DFT results

formula & space group & case & method & heat of solution of silver on the silicon sublattice [eV] & Si-site substitutional solution enthalpy of Ag at solute saturation [eV] & Ag_Si defect relaxation volume ΔV_rel [Å3] \\
\hline
tetragonal Cr3Si4 & I4/mmm & Ag at infinite dilution & r2SCAN & 2.94 & 2.94 & 6.3 \\